the reaction Al(C2H5)3* → Al(C2H5)2* + C2H5* on Al/Sc-terminated Al3Sc(111) precovered with 2.5 (Cp) per nm², 2.03 nm² cell; rev-vdW-DF2; TS Al···C distance (bond cleavage) 2.63 Å; absolute value of the transition-state imaginary frequency, frozen slab 80 cm-1; net adsorbate charge at the transition state from Bader analysis -0.87 e; ΔZPE‡ (forward) 0.00 eV
the reaction Al(C2H5)3* → Al(C2H5)2* + C2H5* on Al-terminated γ-TiAl(110) precovered with 6.6 C2H5 per nm², 1.37 nm² cell; rev-vdW-DF2 (remark: the barrier may be too high, as the path starts above the reactants' lowest state; the saddle has no imaginary mode on a rigid slab; the surface itself rearranges; the layer rearranges into a higher form than its reference, and a lower one may exist; may include a further rebuilding of the surface); TS Al···C distance (bond cleavage) 2.56 Å; net adsorbate charge at the transition state from Bader analysis -0.77 e; ΔZPE‡ (forward) 0.07 eV